Calculated properties

the reaction 2 Al(CH3)2Cl(g) + 1/3 [CuI]3(g) → Cu(s) + Al(CH3)2I(g) + Al(CH3)Cl2(g) + CH3(g) was studied in CCSD(T) with measured sublimation enthalpies, where its ΔH(298 K) of reaction equals 1.24 eV.
Within CCSD(T) with measured sublimation enthalpies, the conversion of gaseous W(C6H6)2 + 6 H2O into solid W and gaseous C6H6 + 6 CO + 9 H2 is found to have a ΔH(298 K) of reaction of 5.00 eV.
the reaction Ir(C2H4)2(acac)(g) + 7 NH3(g) → Ir(s) + 7 HCN(g) + 2 CO(g) + 29/2 H2(g) (acac: acetylacetonate) was studied in CCSD(T) with measured sublimation enthalpies, where its ΔH(298 K) of reaction equals 13.17 eV.
the reaction 2 PtF6(g) + SiH2I2(g) → Pt2Si(s) + 6 F2(g) + H2(g) + I2(g) was studied in CCSD(T) with measured sublimation enthalpies and rev-vdW-DF2's formation energy of the solid, where its ΔH(298 K) of reaction equals 10.39 eV.